Calculated properties

| Compound | Case | Functional | Remark | ΔE for removal of neutral Cl to infinity (all atoms frozen) [eV] |
|---|---|---|---|---|
| initially bare Si(100), with buckled dimers (p(2×2)), then modified (added Cl: 6.8 per nm²) | recoil ejection of Cl from the surface, kick along the outward normal to the Cl atom, which has 1 Cl-Si bond to the surface and is outermost, 1.18 nm² cell at 0 K | r²SCAN+rVV10 on r²SCAN geometries | the same calculation in r2SCAN missed its lab check on differences between elements' cohesive energies | 4.19 |